Calculated properties

Mg₄Sn₃S₇ (magnesium tin sulfide) (space group Imm2), at a pressure of 2 GPa by r2SCANh => volume 20.3 Å³/atom